Computed values

monoclinic HfO2 (space group P21/c, No. 14), P(O), O site, CN = 4 (Hf), d_avg = 2.20 Å, M = 1 μB (q = +4), 0 μB (q = +3); HSE06 (remark: it has rearranged away from the named sites; one charge is never the lowest (negative U); such energies were too low in their lab check); vertical luminescence energy for conduction-band electron capture, initial defect charge +4 3.04 eV; vertical excitation energy from the defect level to the CBM, initial charge state +3 4.95 eV